First-principles data

Calculations on a T-phase (P42/nmc) Hf0.5Zr0.5O2 (112) film with 8 layers of metal ions and vacuum on both sides (indices based on a 3.6 × 3.6 × 5.2 Å unit cell, layered Hf/Zr ordering, 3 adsorbed HCl per face, 37 Å² surface cell) with r2SCAN+rVV10 (remark: not checked against measurements; it may have no barrier to the lower form; only metastable) yield a mean cation Bader charge in cation layer 1 (counted from the surface, mean of both faces) of 2.64 e, a mean cation Bader charge in cation layer 2 (counted from the surface, mean of both faces) of 2.65 e, a mean cation Bader charge in cation layer 3 (counted from the surface, mean of both faces) of 2.70 e and a mean cation Bader charge in cation layer 4 (counted from the surface, mean of both faces) of 2.68 e.
With r2SCAN+rVV10, we obtain for an unsupported (-101) nanosheet comprising 8 cationic layers of m-ZrO2 (P21/c) (1 NH3(ads) per side per cell, cell area 35 Å²) (remark: not checked against measurements) a mean cation Bader charge in cation layer 1 (counted from the surface, mean of both faces) of 2.61 e, a mean cation Bader charge in cation layer 2 (counted from the surface, mean of both faces) of 2.67 e, a mean cation Bader charge in cation layer 3 (counted from the surface, mean of both faces) of 2.67 e and a mean cation Bader charge in cation layer 4 (counted from the surface, mean of both faces) of 2.67 e.
With r2SCAN+rVV10, we obtain for a T-phase (P42/nmc) HfO2 (001) film with 6 layers of metal ions and vacuum on both sides (indices referred to a 3.6 × 3.6 × 5.2 Å cell, 1 × (2 N substituting for 3 O) per 25 Å² surface cell on each side) (remark: not checked against measurements; the film left that phase as it relaxed, and what it became depends on the search) a mean cation Bader charge in cation layer 1 (counted from the surface, mean of both faces) of 2.46 e, a mean cation Bader charge in cation layer 2 (counted from the surface, mean of both faces) of 2.56 e and a mean cation Bader charge in cation layer 3 (counted from the surface, mean of both faces) of 2.66 e.